We ran r2SCAN+rVV10//rev-vdW-DF2 on Al(CH3CH(CH2)CH3)F2 on the Al/Ir-terminated IrAl(110) surface (remark: the same calculation in rev-vdW-DF2 missed its lab check on binding energies) and found that its harmonic ΔG_ads at 200 °C, 10 Pa is -1.05 eV, its harmonic ΔG_ads at 300 °C, 10 Pa is -0.76 eV and its harmonic ΔG_ads at 400 °C, 10 Pa is -0.47 eV.
We ran rev-vdW-DF2 on SiHI3/C54-TiSi2(131) (Si/Ti-terminated, axis convention a < b < c) (remark: this method missed its lab check on binding energies; an adsorbate has partly split; some starts fell apart, so it may be short-lived) and found that its harmonic ΔG_ads at 200 °C, 10 Pa is -1.33 eV, its harmonic ΔG_ads at 300 °C, 10 Pa is -1.07 eV and its harmonic ΔG_ads at 400 °C, 10 Pa is -0.82 eV.
When Al(dmap)(CH3)2 adsorbed on Al-terminated θ-CuAl2(001) (dmap: 1-dimethylamino-2-propoxide) is calculated with r2SCAN+rVV10//rev-vdW-DF2 (remark: the same calculation in rev-vdW-DF2 missed its lab check on binding energies), the harmonic ΔG_ads at 200 °C, 10 Pa is -0.32 eV, the harmonic ΔG_ads at 300 °C, 10 Pa is -0.02 eV and the harmonic ΔG_ads at 400 °C, 10 Pa is 0.27 eV.
We ran optB88-vdW//rev-vdW-DF2 on SiFI3 adsorbed on Si-terminated tetragonal WSi2(112) (remark: the same calculation in rev-vdW-DF2 missed its lab check on binding energies) and found that its harmonic ΔG_ads at 200 °C, 10 Pa is 0.48 eV, its harmonic ΔG_ads at 300 °C, 10 Pa is 0.74 eV and its harmonic ΔG_ads at 400 °C, 10 Pa is 1.01 eV.